DFT results

crystal; space group; system; theory; result
Al6BSb8Sc; No. 156; -; SevenNet-l3i5 (machine-learned potential); atomic volume 29 Å^3/atom
GaHf4N2Ni; No. 187; same cell size and shape as Hf4ZnGaN2; r2SCAN; "average distance from each atom to its closest neighbor 2.404 Å; average distance from the Ni site to its 12 nearest neighbors 2.971 Å"
Co5MoNiTa; No. 123; -; r2SCAN+rVV10; E_f 0.0 eV atom⁻¹
BeGeNa2O4; No. 82; same cell size and shape as BeAg2GeO4; r2SCAN; bulk elastic modulus 78 GPa
Fe3NiPt2; No. 12; P = 9 GPa; r2SCAN; "DOS near EF (about ±0.2 eV) 0.532 states/eV per atom; spin polarization near the Fermi level -49.57 %; largest local spin magnetic moment μ_spin 3.124 μB"
NiRh2Ti3; No. 123; -; LDA; atomic volume 14 Å^3/atom
CdHgSTe; P3m1; +1.5% biaxial strain in the (11-20) plane, other dimensions held; Stillinger-Weber (force field); "elastic strain energy 4.652 meV/atom; average in-plane normal stress (+ tensile, − compressive) 1.661 GPa"
Pb3P4; P-43m; -; HSE06; atomic volume 27 Å^3/atom
Ca2LaNaSe4; No. 65; -; PBEsol; electron effective mass m* 0.45 m_e
AlMoV2; No. 131; -; PBEsol; calculated Eg 0.0 eV
O5Os4; No. 63; -; vdW-DF-cx; DOS near EF (about ±0.4 eV) 0.609 states/eV per atom
Ag2CaSe4; No. 88; -; optPBE-vdW; DOS near EF (about ±0.4 eV) 0.372 states/eV per atom